Calculated properties

Task: estimate the HSE06-D3(BJ) on r2SCAN+rVV10 geometries result for one C atom on free-standing graphene with a divacancy rebuilt as three pentagons and three heptagons (at the TS for diffusion through the layer) (remark: bonds of the sheet break open; changing places with one of the sheet's atoms may be far easier).
Answer: total spin magnetic moment 1 μB

Task: estimate the r2SCAN+rVV10//rev-vdW-DF2 result for the hfac (hexafluoroacetylacetonate) H-loss step Ir(hfac)(CO)2* → Ir(CF3C(O)CC(CF3)O)(CO)2* + H* on Ir(111) precovered with 6.2 CH3 per nm² (1.61 nm² cell, hfac: hexafluoroacetylacetonate) (remark: the same calculation in rev-vdW-DF2 missed its lab check on clean surfaces' barriers; the barrier may be too high, as the path starts above the reactants' lowest state).
Answer: activation barrier relative to the adsorbed reactant 1.90 eV, ETS − E(gas-phase reactant) -0.54 eV and change in apparent activation energy relative to the clean surface, both measured from the gas phase 2.02 eV

Q: What does r2SCAN ΔSCF on r2SCAN+rVV10 geometries give for a C atom (bonded to 4 C; one of 2 alike) of intact adsorbed 2,2,6,6-tetramethyl-3,5-heptanedione (enol) on a-Al2O3 (7.2 OH/nm²) (at a coverage of 0.45/nm²) (remark: not checked against measurements; one small patch, and a learned potential made the glass; the surface is metastable, as it has a lower form)?
A: The core-level C 1s binding-energy shift (relative to C bonded to 4 C in gaseous Hthd, a mean over 2 such atoms) is -0.07 eV, the initial-state part of the C 1s shift (relative to C bonded to 4 C in gaseous Hthd, a mean over 2 such atoms) is 0.60 eV and the final-state (screening) part of the C 1s shift (relative to C bonded to 4 C in gaseous Hthd, a mean over 2 such atoms) is -0.67 eV.

Task: estimate the rev-vdW-DF2 result for SiF3CH3 adsorbed on Pt(111).
Answer: ΔZPVE on adsorption 0.01 eV, net Bader charge of the adsorbate -0.03 e, change in work function due to adsorption of one adsorbate per 1.29 nm² -0.05 eV and highest harmonic wavenumber of the adsorbate 3040 cm^-1

Q: What does ωB97M-V//ωB97X-D3(BJ) give for the protolytic ligand exchange Al(CH3CH(CH3)O)(CH3)I + HI → Al(CH3CH(CH3)O)I2 + CH4 in the gas phase?
A: The ΔH of reaction at 298 K is -128.2 kJ/mol, the ΔG of reaction at 100 °C and 1 bar is -122.5 kJ/mol, the ΔG of reaction at 200 °C and 1 bar is -120.8 kJ/mol, the ΔG of reaction at 300 °C and 1 bar is -118.8 kJ/mol and the ΔG of reaction at 400 °C and 1 bar is -116.6 kJ/mol.

Q: What does HSE06 on r2SCAN+rVV10 geometries give for GdScO3 perovskite ((111) epilayer with 0% biaxial strain, sp. gr. P21/c) (remark: not checked against measurements; functionals give different space groups; 4f levels left out)?
A: The calculated bandgap is 6.1 eV.

Q: What does RPBE//r2SCAN+rVV10 give for the reaction O-H* + O-Ti(NMe2)3* → (O)2Ti(NMe2)2* + HNMe2 (later ligand exchange; following O-H* + Ti(NMe2)4 → O-Ti(NMe2)3* + HNMe2; the grafted Ti is bonded to one O and one OH of the surface) on hydroxylated hexagonal La2O3(0001), with 10.0 OH per nm² (1.20 nm² cell) (remark: not checked against measurements; other bonds change too)?
A: The reaction energy ΔEr to the isolated products is -1.12 eV.

Task: estimate the binary-encounter-Bethe (BEB) theory on G0W0 levels//ωB97X-D3(BJ) result for gaseous WMe6 (name: hexamethyltungsten) (remark: not checked against measurements).
Answer: σ_max (total electron-impact ionization) 27.2 Å² and peak position of the electron-impact ionization cross section 68 eV

Q: What does HSE give for a Zr_{Hf}-Sc_{Hf} pair in baddeleyite-type HfO2 (charge 0, spin 1/2, about C1 symmetry, nucleus: O with 3 Hf at 2.03 to 2.16 Å, 2.76 Å from the atom with the most spin)?
A: The a_iso(¹⁷O) is -8.54 MHz, the anisotropic ¹⁷O hyperfine coupling constant b (A∥ = a + 2b) is -9.16 MHz, the ¹⁷O quadrupolar coupling constant CQ is -1.22 MHz, the EFG asymmetry (Vxx − Vyy)/Vzz is 0.54, the integrated spin magnetization in the atom's Voronoi volume is 0.052 electrons and the s contribution to the site's PAW-sphere spin magnetisation is 0.001 electrons.

Task: estimate the harmonic transition-state theory on optB88-vdW//rev-vdW-DF2 result for Cp abstraction from adsorbed AlCpCl2, giving adsorbed AlCl2 and adsorbed Cp, on Al/Ru-terminated RuAl(110) (remark: the same calculation in rev-vdW-DF2 missed its lab check on barriers; a lower minimum than the products' lies just after the saddle).
Answer: 300 °C reverse rate constant per site at unit coverages, log10(k/s⁻¹) 10.5

Q: What does BEEF-vdW on rev-vdW-DF2 geometries give for an ordered monolayer of the sulfonic acid C8H18O3S (R-SO3H → RSO3* + ½ H2, R = octyl) on clean Al(111) (areal density 3.63 nm⁻², 1-molecule supercell) (remark: this kind of calculation missed its lab check; such changes were mostly too negative; a thicker slab binds a little more weakly)?
A: The work function change upon coating is -0.75 eV.

Q: What does HSE give for a Mg_{Si}-Hf_{Si} pair in low quartz (SiO2) (charge -1, spin 1/2, about C1 symmetry, nucleus: O with 1 Hf at 2.01 Å and 1 Mg at 2.03 Å, with the most spin) (remark: HSE06, which gave the structure, may spread the hole too far)?
A: The site-projected net spin of p character (PAW sphere) is 0.628 electrons.